PBEsol + spin-orbit coupling + Landauer transport predicts that the Σ41 (338)[1-10] symmetric tilt grain boundary in bcc W (remark: the same calculation in r2SCAN missed its lab check) has a specific resistance of 1.41 fΩ m², a mean electron reflection probability of 52.9 % and a Landauer conductance per area of 0.3746 ×10¹⁵ S/m².

LAK + Landauer transport gives the C2/m CuAl(010) / 7.4 Cl atoms per nm² / C2/m CuAl(010) junction (listed from the bottom up, close-packed rows parallel) (remark: the same calculation in r2SCAN missed its lab check on sharp joins of pure metals; an idealized interface; a lower structure may exist) a specific resistance of 26.3 fΩ m², a mean electron reflection probability of 94.3 % and a Landauer conductance per area of 0.03588 ×10¹⁵ S/m².

LAK + Landauer transport predicts that the Σ59 (553)[1-10] symmetric tilt grain boundary in fcc Au (remark: the same calculation in r2SCAN missed its lab check) has a specific resistance of 0.281 fΩ m², a mean electron reflection probability of 19.6 % and a Landauer conductance per area of 0.6974 ×10¹⁵ S/m².

PBEsol + Landauer transport predicts that the Σ41 (540)[001] symmetric tilt grain boundary in bcc Mo (remark: the same calculation in r2SCAN missed its lab check) has a specific resistance of 0.486 fΩ m², a mean electron reflection probability of 37.1 % and a Landauer conductance per area of 0.7630 ×10¹⁵ S/m².